Computed values

[PET-OMat-S (machine-learned potential)] CrCo3S4Br4, sheet: alloy formation energy referenced to the corresponding CrSBr and CoSBr sheets = 24.53 meV atom⁻¹